Simulation summary

amorphous Si4O5N2, reaction Si-O + HCl → Si-Cl + H-O of one molecule with one Si-O bond, at one 1.64 Å bond picked as typical, with the attacked Si bonded to 3 O and 1 N, and the leaving O to 2 Si at an angle of 117° to the bond by transition-state theory on r2SCAN+rVV10 (remark: not checked against measurements; a learned potential made the glass; may be several orders of magnitude too high; no tunnelling or back reaction) => log10(k/s⁻¹) at 25 °C, with the molecule already next to the bond -2.9, common logarithm of the rate per bond in s⁻¹ at sorption equilibrium with 1 bar of gas at 25 °C -25.9
α-cristobalite SiO2(101) slab with 4.9 single Si–OH groups per square nanometer of surface, reaction O-Ta(NMe2)4* + H2 → O-TaH(NMe2)3* + HNMe2 (co-reactant's ligand exchange; following O-H* + Ta(NMe2)5 → O-Ta(NMe2)4* + HNMe2; the grafted Ta is bonded to one O of the surface), 1.63 nm² cell by transition-state theory on HSE06-D3(BJ)//r2SCAN+rVV10 with a ωB97M-V cluster correction (remark: r2SCAN+rVV10 missed its lab check on barriers) => log10 of the barrier-crossing rate in s⁻¹ per vacant site from the gas phase at 100 °C and 1 Torr -10.0, log10 of the barrier-crossing rate in s⁻¹ per vacant site from the gas phase at 200 °C and 1 Torr -7.1, log10 of the barrier-crossing rate in s⁻¹ per vacant site from the gas phase at 300 °C and 1 Torr -5.3, log10 of the barrier-crossing rate in s⁻¹ per vacant site from the gas phase at 400 °C and 1 Torr -3.9
polar orthorhombic (Pca21) HfO2 with Sr on 3.12% of the cation sites and Ta on 6.25% of the cation sites, stress-free, one quasi-random Hf29Ta2SrO64 cell, single domain, axis 1 the long one and 3 along the polarization as counted from fluorite by DFT-PBEsol (remark: not checked against measurements) => elastic stiffness C44 88 GPa, elastic stiffness C55 88 GPa, elastic stiffness C66 129 GPa
adsorbate-free monoclinic HfO2(-111), one impact of a neutral 25 eV Ne atom, incident along the normal, on a line that passes 0.80 Å from O 1.2 Å below the top and 1.59 Å from Hf 1.2 Å below the top, slab at 0 K, depths below the host's highest atom, negative above it by r2SCAN molecular dynamics (remark: one trajectory, not a mean) => projectile's kinetic energy 0.8 fs into the simulation 25.02 eV, projectile's kinetic energy 5 fs into the simulation 25.01 eV, projectile's kinetic energy 9.2 fs into the simulation 24.80 eV, projectile's kinetic energy 13.5 fs into the simulation 22.89 eV, projectile's kinetic energy 18.3 fs into the simulation 12.91 eV, projectile's kinetic energy 19.4 fs into the simulation 10.04 eV
clean NiSi(010) (Pnma setting, b the shortest axis), Cl atom (bonded to P) of intact adsorbed PCl3, coverage 0.89 per nm² by RPBE ΔSCF on r2SCAN+rVV10 geometries (remark: not checked against measurements; the thin slab distorts; the surface is metastable, as it has a lower form; at best metastable, as a reacted form is lower) => BE(Cl 2p3/2) + Φ(adsorbate-free surface) − BE(Cl 2p3/2, Cl bonded to P in PCl3 gas) -3.10 eV
zinc blende BN, (C_B + Be_B) complex, charge 0 by DFT-r2SCAN => QTAIM charge of a single N atom 0.9 Å away from the defect centre -1.80 e, N Bader charge (mean of 2 atoms, 2.0 Å from defect centre) -1.77 e, N Bader charge (mean of 2 atoms, 2.1 Å from defect centre) -2.25 e, B Bader charge (mean of 4 atoms, 2.2 Å from defect centre) 2.20 e, QTAIM charge of a single N atom 2.7 Å away from the defect centre -1.76 e, QTAIM charge of a single N atom 2.8 Å away from the defect centre -2.25 e
adsorbate-free Ir(111), C atom (bonded to H and 2 C) of intact adsorbed HfCp(NMe2)3, coverage 0.98 per nm² by PBEsol ΔSCF on r2SCAN+rVV10 geometries (remark: not checked against measurements; partly dissociated, with a bond stretched by over 18%) => core-level C 1s binding-energy shift (relative to C bonded to H, 2 C and Hf in gaseous HfCp(NMe2)3, after adding the adsorbate-free surface's work function) -0.45 eV
SiH4 adsorbed on Si-terminated CoSi2(111) precovered with 2.7 Me-amd per nm², 1.49 nm² cell, Me-amd: N,N'-dimethylacetamidinate by rev-vdW-DF2 (remark: the layer rearranges into a lower form than its reference; the layer has a lower arrangement that the search missed) => net adsorbate charge (Bader partitioning of the electron density) -0.04 e, adsorbate-induced work function change 0.15 eV, highest adsorbate normal-mode frequency (harmonic approximation) 2200 cm-1